DFT results

## amorphous Si3N4 with 4.3 NH2 and 4.3 NH per 100 Å² of surface, reaction HexSH → C6H13S* + H* (by S-H scission, opening one of the surface's Si-N bonds; HexSH = hexanethiol), 1.16 nm² surface unit cell
r2SCAN+rVV10 results
remark: its edge-sharing tetrahedra may be unusually reactive; one patch of a glass that a learned potential made; the slab has a lower form
length of the new H-N bond in the product: 1.01 Å
length of the new S-Si bond in the product: 2.19 Å